{"formula": "BaAlF5", "sg": "P212121", "xc": "r2SCAN meta-GGA", "shear modulus [GPa]": 28, "Young's modulus [GPa]": 70}